Calculated properties

CoPt3Ni2Al5Cd (space group P1), far pair
functional: r2SCAN meta-GGA
remark: not the ground state
shortest distance between the two Cd atoms: 4.192 Å

Ru2Co2Cu4Al7Cd (space group Imm2), middle pair
functional: r2SCAN meta-GGA
shortest distance between the two Cd atoms: 4.151 Å

Zn8CdSe9 (space group P1), far pair
functional: HSE06 hybrid DFT
shortest distance between the two Cd atoms: 7.857 Å

Mg7CdRh4 (space group C2), middle pair
functional: r2SCAN meta-GGA
shortest distance between the two Cd atoms: 3.799 Å